Computed values

Compound & Symmetry & Functional & Net moment [μB/atom] \\
\hline
Ti$_5$AuIn$_4$ & P4/mmm & r²SCAN & 0.00 \\